BEEF-vdW run on MgTl2Se4 (space group R-3m) (remark: doubtful: the pseudopotential, basis or grid may have caused an error; without LO-TO splitting) finished: ω_max(Γ) = 211 cm⁻¹
r²SCAN run on Hf3Mn2Pd (space group P4/mmm) finished: electronic density of states near the Fermi level (within about 0.2 eV) = 0.378 states/eV per atom
r²SCAN run on KGaSnS4 (space group I-4), +0.75% equibiaxial strain in (001) (remark: without LO-TO splitting) finished: ω_max(Γ) = 368 cm⁻¹
MACE-MPA-0 (machine-learned potential) run on Hf2NbV5S12 (space group P1), +2.4% equibiaxial strain in (001) finished: E_strained − E_unstrained = 5.799 meV atom⁻¹, mean in-plane stress σ∥ (positive = tensile) = 1.875 GPa